Calculated properties

* TiSiO$_4$ (titanium orthosilicate) (P$\bar{4}$2$_1$m), (001)-oriented surface, film 11.4 angstroms in thickness: HSE E$_{vac}$ − E$_{VBM}$ 6.06 eV